bare Co(0001), surface Co atom (bonded to 9 Co, and to 2 O of the adsorbate; 0.3 Å above the adsorbate-free surface's top heavy atom) beside the adsorbed product of the step O2 → O* + O* (O2 dissociates at its O-O bond), coverage 1.19 per nm²; PBEsol ΔSCF on r2SCAN+rVV10 geometries (remark: its calibration, in a metal, may not carry over; the product may have lower forms; about the mean of a spin-split line); Co 2p3/2 binding energy (referenced to the Fermi level, calibrated to one measured line): 778.35 eV